DFT results

Calculations on TaAs (tantalum arsenide) in I4₁md with PET-MAD-S 1.6 (machine-learned potential) yield an elastic constant C44 of 81.90 GPa, a Poisson's ratio (Hill average) of 0.246, a longitudinal speed of sound in a polycrystal of 4.723 km/s, a transverse speed of sound in a polycrystal of 2.741 km/s and an elastic Debye temperature of 349.9 K.

With CHGNet 0.3.0 (machine-learned potential), we obtain for RhCo in R3̄m a volume of 12.7 Å³/atom.